First-principles data

When BaPbHfSnO6 [P4/mmm] (2 + 2 superlattice) is calculated with r²SCAN (remark: doubtful), the hole mass (harmonic mean over directions) is 1.688 m_e.
When InGaAl2N4 [Pm, No. 6] (superlattice period 2 + 2) is calculated with GGA-PBEsol, the calculated band gap is 1.8 eV.
We ran GGA-PBEsol on A15 Nb3Sb (remark: doubtful: it includes the strain energy of another functional's geometry) and found that its energy of formation is -0.3 eV/atom.
We ran GGA-PBE on LuYO3 [P3m1, No. 156] and found that its volume is 13 Å³/atom.
When a 2D sheet of Ga2TeSe (bilayer, one layer rotated by 180°, Te at the hollow site) is calculated with LDA+SOC (remark: doubtful), the electron affinity is 4.8 eV.
When Hf2Zr2H7O [Pm] (2 + 2 superlattice) is calculated with SevenNet-l3i5 (machine-learned potential), the bulk modulus is 175 GPa.
When a 2D sheet of MoTe2 (two monolayers stacked with a 180° twist, tellurium above tellurium) is calculated with r²SCAN, the electron affinity is 3.8 eV.
When AlGaN2 [P-6m2, No. 187] (superlattice period 1 + 1) is calculated with GGA-PBEsol, the hole mass (harmonic mean over directions) is 0.426 m_e.